compound; symmetry; system; functional; remark; result
(100) Cr1 Mo1 W1 surface; P4/nmm; 4.6 Å thick layer; DFT-r2SCAN; -; "average nearest-neighbour interatomic distance 2.473 Å; slab thickness between the outermost nuclei 2.919 Å; minimum atomic pair distance r_min 2.298 Å"
Ni2Ag2In5Bi; P3m1; (11-20) surface, 6.8 Å film; DFT-r2SCAN; -; "average nearest-neighbour interatomic distance 2.596 Å; slab thickness between the outermost nuclei 5.511 Å; minimum atomic pair distance r_min 2.477 Å"
(110) B1 Co1 Cr1 surface; Fmmm; 7.1 Å thick layer; DFT-r2SCAN; doubtful; "average nearest-neighbour interatomic distance 2.052 Å; slab thickness between the outermost nuclei 6.808 Å; minimum atomic pair distance r_min 1.929 Å"
(100) Ge1 Ni5 surface; Cmmm; 3.5 Å thick layer; DFT-r2SCAN; -; "average nearest-neighbour interatomic distance 2.379 Å; slab thickness between the outermost nuclei 1.889 Å; minimum atomic pair distance r_min 2.341 Å"
Co3 Pd1; -; (0001) film, ~8 Å thick, outermost Pd replaced by W; DFT-PBEsol; -; "average nearest-neighbour interatomic distance 2.445 Å; thickness between the outermost atoms 6.053 Å; substituent–host NN distance in the slab 2.429 Å"
(100) Cu1 Hf1 Pt2 surface; I4/mmm; 4.0 Å thick layer; DFT-r2SCAN; -; "average nearest-neighbour interatomic distance 2.708 Å; slab thickness between the outermost nuclei 2.065 Å; minimum atomic pair distance r_min 2.707 Å"
Cu2 Nb1; -; (110) film, around 10 Å thick, {100} surface in the parent cubic setting, substitutional Ag on the outermost Cu sites; DFT-PBEsol; -; "average nearest-neighbour interatomic distance 2.562 Å; thickness between the outermost atoms 8.166 Å; substituent–host NN distance in the slab 2.701 Å"
ScAlGe; Cmcm; (010) surface, 19.6 Å film; DFT-r2SCAN; -; "average nearest-neighbour interatomic distance 2.709 Å; slab thickness between the outermost nuclei 18.08 Å; minimum atomic pair distance r_min 2.658 Å"
(100) Ge1 Pd1 Ru1 Si1 surface; Pmn2₁; 9.4 Å thick layer; DFT-r2SCAN; -; "average nearest-neighbour interatomic distance 2.400 Å; slab thickness between the outermost nuclei 7.946 Å; minimum atomic pair distance r_min 2.333 Å"
Nb1 Rh1; -; (001) film, ~11 Å thick, outermost Nb replaced by V; DFT-PBEsol; -; "average nearest-neighbour interatomic distance 2.600 Å; thickness between the outermost atoms 8.779 Å; substituent–host NN distance in the slab 2.507 Å"
(10-11) Co6 Ru1 surface; R-3; 4.1 Å thick layer; DFT-r2SCAN; -; "average nearest-neighbour interatomic distance 2.358 Å; slab thickness between the outermost nuclei 3.187 Å; minimum atomic pair distance r_min 2.319 Å"
(100) B2 Fe2 N3 Y3 surface; I4/mmm; 6.8 Å thick layer; DFT-PBEsol; -; "average nearest-neighbour interatomic distance 1.907 Å; slab thickness between the outermost nuclei 5.202 Å; minimum atomic pair distance r_min 1.380 Å"